## Rb₂Sn(SeO₄)₂ (space group R-3m, rhombohedral)
r²SCAN results
magnetic moment: 0.0 μB per atom

## Cd5TeSe4 (space group I-4), (312) surface
r2SCAN+rVV10 results
surface energy: 0.5 J/m²